DFT results

hybrid DFT (HSE06) predicts that neutral antisite Sn on the Pd sublattice in Sn4Ni2Pd (No. 166) (28-site supercell, all Δμ = 0 relative to the elemental phases) (remark: doubtful: it includes the strain energy of another functional's geometry) has a formation energy E_f of 1.59 eV.
hybrid DFT (HSE06) gives the neutral O vacancy (next to 2 Nb) in Nb2TiK3O9 (No. 164) (30-site supercell, all Δμ = 0 relative to the elemental phases) (remark: doubtful: it includes the strain energy of another functional's geometry) a formation energy E_f of -1.78 eV.
hybrid DFT (HSE06) gives the neutral As vacancy (site 3 of 3) in AlGa6As7 (No. 146) (42-site supercell, all Δμ = 0 relative to the elemental phases) (remark: doubtful: it includes the strain energy of another functional's geometry) a formation energy E_f of 4.03 eV.
hybrid DFT (HSE06) gives neutral antisite As on the Al sublattice (site 1 of 3) in AlGaAsSb (No. 1) (36-site supercell, all Δμ = 0 relative to the elemental phases) (remark: doubtful: it includes the strain energy of another functional's geometry) a formation energy E_f of 2.29 eV.
DFT (PBEsol) gives a neutral Pt-on-Hf antisite in Mg2HfPt3 (P-3m1) (36-atom cell, from the pure elements) a formation energy E_f of 1.90 eV.
hybrid DFT (HSE06) gives the neutral Zn vacancy in Zn2CdSeTe2 (No. 119) (30-site supercell, all Δμ = 0 relative to the elemental phases) (remark: doubtful: it includes the strain energy of another functional's geometry) a formation energy E_f of 3.49 eV.
DFT (LDA) predicts that neutral antisite In on the Pd sublattice (site 3 of 5) in InPd14Zr (No. 123) (32-site supercell, all Δμ = 0 relative to the elemental phases) (remark: doubtful: it includes the strain energy of another functional's geometry) has a formation energy E_f of -2.01 eV.
TPSS gives the neutral Sc vacancy in rocksalt scandium nitride (No. 225) (N-rich case, periodic cell with 32 atoms) (remark: doubtful: it includes the strain energy of another functional's geometry) a formation energy E_f of 5.57 eV.
DFT (PBEsol) gives a neutral In-on-La antisite in LaInAl (Pnma) (24-atom cell, from the pure elements) a formation energy E_f of 1.90 eV.
vdW-DF3-opt1 gives the neutral Nb vacancy (next to 8 Ge and 2 Si) in Nb2Ti2Ge7Si (No. 5) (24-site supercell, all Δμ = 0 relative to the elemental phases) (remark: doubtful: it includes the strain energy of another functional's geometry) a formation energy E_f of 2.66 eV.
SOGGA gives neutral antisite Ga on the Ag sublattice (site 2 of 2) in Ga5ZnAg6 (No. 12) (36-site supercell, all Δμ = 0 relative to the elemental phases) (remark: doubtful: it includes the strain energy of another functional's geometry) a formation energy E_f of 0.12 eV.
DFT (PBEsol) gives a neutral In interstitial in Sn4InPd3La2 (No. 115) (30-site supercell, all Δμ = 0 relative to the elemental phases) a formation energy E_f of 3.37 eV.